Calculated properties

| Crystal | Symmetry | System | Theory | Change in volume [%] |
|---|---|---|---|---|
| scheelite SrWO4 | - | at 4 GPa | GGA-PBE | -5.425 |
| Li2TaNbO6 | R-3 | at 8 GPa | GGA-PBE | -4.928 |
| TeI2 | P4_2/mnm | at 2 GPa | PBE+D3(BJ) | -11.91 |
| Fe3SO6 | R3 | at 5 GPa | r2SCAN meta-GGA | -7.229 |
| PbTi2SnO6 | P4/mmm | at 9 GPa | GGA-PBEsol | -4.176 |
| Cu2CdSnO4 | P-3m1 | at 5 GPa | GGA-PBEsol | -4.602 |
| WSnTe4 | P3m1 | at 4.5 GPa | rev-vdW-DF2 | -10.29 |
| aphthitalite (K1.5Na0.5SO4) | - | at 10 GPa | GGA-PBEsol | -16.23 |
| matlockite PbFCl | - | at 4 GPa | r2SCAN meta-GGA | -5.865 |
| GaTiTaO6 | P42nm | at 2.5 GPa | GGA-PBE | -1.195 |
| Nb5CN4 | P-6m2 | at 12 GPa | GGA-PBEsol | -3.386 |
| Sn6C5Ge | P3m1 | at 4 GPa | DFT-LDA | -3.164 |